Formula & Case & Method & Remark & Result \\
\hline
amorphous SiO2 with a surface OH density of 4.1 nm⁻² & band of the Si-O stretch of O bonded to Hf and Si (mixed with the motion of the slab's own bonds; the lower in wavenumber of 2 such; one mode per cell) at the reacting site before the step O-H* + (O)2Hf(C5H5)(NMe2)* → (O)3Hf(C5H5)* + HNMe2 (earlier: HfCp(NMe2)3 binds at O-H and loses NMe2 as HNMe2, then the grafted group loses NMe2 as HNMe2 to another O-H), simulation cell of 1.5 nm² & rev-vdW-DF2 & not checked against measurements; one small patch, and a learned potential made the glass & infrared intensity (per cell, field normal to the surface) 2.6 km/mol \\
adsorbate-free Si(111)-2×2 surface with adatoms & band of the antisymmetric C-H stretch of CH3 bonded to Si (2 modes per cell) at the reacting site after the step SiH3CH3(g) → SiH2CH3* + H* (at an adatom and the nearest rest atom (bare Si and bare Si)), simulation cell of 1.5 nm² & rev-vdW-DF2 & not checked against measurements; the product may have lower forms & infrared intensity (per cell, field normal to the surface) 1.5 km/mol \\
β-Si3N4(0001) covered with NH2 (6.0 nm⁻²) and NH (6.0 nm⁻²) & band of the rock of NH2 bonded to Si (mixed with the bend of CH bonded to two C and Ru; 2 modes per cell) at the reacting site after the step N-H* + RuCp2 → N-Ru(C5H5)* + CpH, simulation cell of 1.5 nm² & DFT (PBEsol) & not checked against measurements; the product may have lower forms & infrared intensity (per cell, field normal to the surface) 38 km/mol \\
amorphous InGaZnO4 with a surface OH density of 6.9 nm⁻² & band of the N-H stretch of hydrogen-bonded NH bonded to C and Si (one mode per cell) at the reacting site before the step O-SiH2(NHtBu)* + H2O → O-SiH2(OH)* + tBuNH2 (earlier: SiH2(NHtBu)2 binds at O-H and loses NHtBu as tBuNH2), simulation cell of 1.2 nm² & rev-vdW-DF2 & not checked against measurements; one small patch, and a learned potential made the glass & infrared intensity (per cell, field normal to the surface) 60 km/mol \\
hydroxylated α-Al2O3(0001) surface with 15.3 bridging OH groups per nm² & band of the O-H stretch of hydrogen-bonded OH bonded to two Al (the lower in wavenumber of 2 such; one mode per cell) at the reacting site after the step O-H* + (O)2MoF4* → (O)3MoF3* + HF (earlier: MoF6 binds at O-H and loses F as HF, then the grafted group loses F as HF to another O-H), simulation cell of 1.4 nm² & rev-vdW-DF2 & not checked against measurements; the product may have lower forms & infrared intensity (per cell, field normal to the surface) 60 km/mol \\
GaAs(110), with one OH on each top Ga and one H on each top As & band of the Si-O stretch of O bonded to Ga and Si (mixed with the Ga-O stretch of O bonded to Ga and Si; one mode per cell) at the reacting site after the step O-H* + SiMe3(NMe2) → O-SiMe3* + HNMe2, 1.4 nm² cell & rev-vdW-DF2 & not checked against measurements; the product may have lower forms & infrared intensity (per cell, field normal to the surface) 210 km/mol \\
hydroxylated monoclinic HfO2(-111) with terminal and bridging OH densities of 2.3 and 2.3 nm⁻² respectively & band of the C-H stretch of CH3 bonded to C (the lower in wavenumber of 2 such; one mode per cell) at the reacting site after the step O-H* + AlEt3 → O-AlEt2* + C2H6, simulation cell of 1.3 nm² & rev-vdW-DF2 & not checked against measurements; the product may have lower forms & infrared intensity (per cell, field normal to the surface) 36 km/mol \\
pristine Ru(0001) & band of the symmetric Ru-C stretch of CH2 bonded to three Ru (one mode per cell) at the reacting site after the step Me* → CH2* + H* (earlier: Me is adsorbed alone), simulation cell of 1.0 nm² & DFT (PBEsol) & not checked against measurements; the product may have lower forms & infrared intensity (per cell, field normal to the surface) 0.0 km/mol \\
clean Si0.25Ge0.75(001)-2×1 & band of the antisymmetric deformation of SiH3 bonded to Si (2 modes per cell) at the reacting site after the step SiH4(g) → SiH3* + H* (at the two atoms of one dimer (bare Si and bare Si)), 2.5 nm² cell & DFT (PBEsol) & not checked against measurements; the product may have lower forms & infrared intensity (per cell, field normal to the surface) 2.3 km/mol \\
Ge(110) with adsorbed H covering the rest of the surface & band of the scissor of BH2 bonded to two Ge (one mode per cell) at the reacting site after the step B2H6(g) → BH3* + BH3(g) (at two bonded surface atoms (bare Ge and bare Ge)), simulation cell of 1.4 nm² & r2SCAN+rVV10 & not checked against measurements; the product may have lower forms & infrared intensity (per cell, field normal to the surface) 31 km/mol \\
AlN(10-10) with NH2 and H coadsorbed one per site on all first-layer Al and N atoms respectively & band of the symmetric N-H stretch of weakly hydrogen-bonded NH2 bonded to Hf (one mode per cell) at the reacting site before the step N-H* + N-Hf(NH2)3* → (N)2Hf(NH2)2* + NH3 (earlier: HfCl4 binds at N-H and loses Cl as HCl, then NH3 replaces the grafted group's Cl with NH2, releasing HCl (three times)), simulation cell of 0.9 nm² & DFT (PBEsol) & not checked against measurements; another conformer than in r2SCAN+rVV10; rough, from few k-points & infrared intensity (per cell, summed over both in-plane directions) 290 km/mol \\